Crystal, Space group, System, Functional, Remark, Energy of substitution [eV]
CdHg2STe2, Imm2, "substitutional Au on the Hg site (next to 4 Te), substituted fraction x = 1/10", DFT (PBEsol), -, 0.70
InAl2As3, Pmn2_1, "substitutional Pb on the In site, substituted fraction x = 1/4", HSE06 hybrid DFT, doubtful, 1.57
Hf3Ti3GeSi2, P31m, "substitutional Ta on the Hf site, substituted fraction x = 1/9", PET-MAD-S 1.6 (machine-learned potential), -, 0.42
Hf8C3N4, C2/m, "substitutional Sn on the Hf site (next to 1 C and 4 N), substituted fraction x = 1/16", r2SCAN meta-GGA, -, 5.29
WAs2, C2/m, "Cl substituting for As (8-fold site), 1 in 24", HSE06 hybrid DFT, doubtful: it includes the strain energy of another functional's geometry, 1.76
MnPtSe4, C2/m, "Cr substituting for Mn, 1 in 6", HSE06 hybrid DFT, not the ground state; doubtful: it includes the strain energy of another functional's geometry, -0.47
Al2TeSe, P3m1, "Ge substituting for Al (site 2 of 4), 1 in 16", rev-vdW-DF2, doubtful, 1.63
NiAs-type SnCu, -, "substitutional Sb on the Cu site, substituted fraction x = 1/16", MACE-MPA-0 (machine-learned potential), -, 0.73
hexagonal β-CuCNS, -, "substitutional Bi on the Cu site, substituted fraction x = 1/8", DFT-LDA, doubtful: it includes the strain energy of another functional's geometry, 2.46
La2PtNi4Sb3, C222, "substitutional Sn on the Sb site (5-fold site), substituted fraction x = 1/9", MACE-MPA-0 (machine-learned potential), -, 0.57
corundum-type titanium(III) oxide, R-3c, "substitutional Cd on the Ti site, substituted fraction x = 1/16", DFT (PBEsol), -, 4.22
Ca2IrPd3Sn4, P-4m2, "substitutional Pb on the Sn site (site 1 of 3), substituted fraction x = 1/16", r2SCAN meta-GGA, -, 0.55
TiCuAl, I4mm, "substitutional Au on the Cu site, substituted fraction x = 1/9", SevenNet-l3i5 (machine-learned potential), -, -0.27
Y2NiAl4Si2, C2/m, "substitutional Co on the Ni site, substituted fraction x = 1/4", DFT (PBEsol), -, -0.18
ordered SnPtS2.5Se1.5, Pm, "substitutional P on the S site (site 2 of 5), substituted fraction x = 1/10", r²SCAN+D3(BJ), -, 1.72
V2Ru3, I4/mmm, "substitutional Mn on the vanadium site, substituted fraction x = 1/10", DFT (PBEsol), -, 0.66
HfFeRhIn, F-43m, "substitutional Pb on the In site, substituted fraction x = 1/8", r2SCAN meta-GGA, doubtful, 0.05
InAl2N2P, Cm, "substitutional As on the N site (site 3 of 4), substituted fraction x = 1/12", SevenNet-0 (machine-learned potential), -, 1.36
CuAu-type NbIr, -, "substitutional Ga on the Nb site, substituted fraction x = 1/16", HSE06 hybrid DFT, -, 0.03
6R-tantalum diselenide, -, "substitutional Cd on the Ta site (site 1 of 2), substituted fraction x = 1/8", HSE06 hybrid DFT, doubtful: it includes the strain energy of another functional's geometry, 2.60
SrMg2Rh2, I4/mmm, "substitutional Li on the Mg site, substituted fraction x = 1/10", HSE06 hybrid DFT, -, 0.99
Sc2NO, R-3m, "Zr substituting for Sc, 1 in 26", DFT (PBEsol), -, 0.79
SrMgAu2Ge2, C2/m, "substitutional In on the Au site, substituted fraction x = 1/8", DFT-LDA, doubtful: it includes the strain energy of another functional's geometry, 1.05
Y2Rh3Sn5, P2_1, "substitutional Cd on the Sn site (site 5 of 5), substituted fraction x = 1/20", r²SCAN+D3(BJ), doubtful: it includes the strain energy of another functional's geometry, 1.13